[PET-OMAD-S (machine-learned potential)] Hf3CN2 (I4/mmm): formation energy = -1.69 eV/atom
[PBEsol] Sc2GaN3 (P-3m1) (remark: doubtful: it includes the strain energy of another functional's geometry): formation energy = -1.42 eV/atom
[PET-MAD-S 1.6+D3(BJ) (machine-learned potential)] In2Ga3AlAs3P3 (P1): formation energy = -0.45 eV/atom
[PBEsol] Al6P3As2Sb (C2): formation energy = -0.42 eV/atom